## A-La2O3, La-site Al (Al_{La}), charge -1, spin 1/2, about Cs symmetry, nucleus: La with 7 O at 2.37 to 2.83 Å, 3.9 Å from the atom with the most spin
DD-PBE0 on HSE06 geometries results
remark: hardly checked against measurements for such a metal; the cell is far too small for this state; the orbital term is left out, and may be large; the isotropic part lacks core polarization
isotropic ¹³⁹La hyperfine coupling a: -10.3 MHz
axial ¹³⁹La hyperfine coupling b (A∥ = a + 2b): 3.46 MHz